First-principles data

At the r²SCAN+D3(BJ)+SOC level, AlAu₂La₂ in P4/mbm shows a mean density of states in a window of roughly ±0.2 eV centred on EF of 0.629 states/eV per atom.
According to SCAN+rVV10, the (11-20) surface of SrLaAsS in R3m (4.3 Å film) has a conduction band minimum below the vacuum level of 2.2 eV.
At the HSE06 level, a neutral missing carbon atom in CCrTi in R3m (periodic cell with 36 atoms) shows a mean density of states in a window of roughly ±0.4 eV centred on EF of 0.500 states/eV per atom.
According to HSE06+D3(BJ), neutral niobium on the sulfur site (site 4 of 4) in ordered Hf₀.₅Zr₀.₅NbS₄ in C2/m (periodic cell with 24 atoms) has a mean density of states in a window of roughly ±0.4 eV centred on EF of 0.278 states/eV per atom.
At the HSE06 level, Si substituting for As in La4SnAsS2 in P2/m (1 in 4) shows a mean density of states in a window of roughly ±0.4 eV centred on EF of 0.246 states/eV per atom.
According to PBEsol, a (110)-oriented film of Mg₃Sr₄ (~9 Å thick, outermost Mg replaced by Ca) has a ⟨dNN⟩ of 3.438 angstrom, a distance between the outermost atomic planes of 6.283 angstrom and a substituent–host nearest-neighbor distance in the film of 3.334 angstrom.
According to PET-OMat-S (machine-learned potential), Ir4CuPd3 in C222 has a polycrystalline transverse sound velocity of 2.446 km s⁻¹ and a Debye temperature from elastic constants of 335.6 K.
At the HSEsol level, the LaSe₅Y₄ (112̄0) surface in R3̄m (4.0 Å slab) shows an E_vac − EF of 2.9 eV.
At the r2SCAN level, the GeO₂ (100) surface in Pnma (9.7 Å slab) shows an ionization potential of 7.3 eV.
At the HSE06 level, ordered La₃SnTe₁.₅S₀.₅ in P1̄ shows a mean density of states in a window of roughly ±0.4 eV centred on EF of 0.326 states/eV per atom.
According to r2SCAN, Zn substituting for Co in La3Co2Sn7 in P2/m (1 in 4) has a mean density of states in a window of roughly ±0.4 eV centred on EF of 0.492 states/eV per atom.
At the PET-MAD-S 1.6 (machine-learned potential) level, Cu₂Mg₂Sn₂Sr in R3̄m shows a polycrystalline shear modulus in the Voigt-Reuss-Hill approximation of 33.66 GPa, a Hill Young's modulus EH of 82.70 GPa, an elastic constant C11 of 119.2 GPa, an elastic constant C12 of 25.49 GPa, an elastic constant C13 of 21.40 GPa and an elastic constant C33 of 87.35 GPa.
According to PBEsol, F₆InTiTl in Cm (remark: without LO-TO splitting) has a highest phonon wavenumber at q = 0 (without LO–TO splitting) of 582 cm⁻¹.
According to PBEsol, a neutral missing molybdenum atom in MoReS₂Te₂ in Imm2 (24-atom host supercell, chemical potentials taken from the elemental phases) has a defect formation energy of 2.9 eV.
According to HSE06, Mo₅V₄ in C2/m (remark: doubtful: it includes the strain energy of another functional's geometry) has a ΔEf of -0.1 eV atom⁻¹.
According to HSE12, Sc2AsTe in P63/mmc has a mean density of states in a window of roughly ±0.4 eV centred on EF of 0.371 states/eV per atom.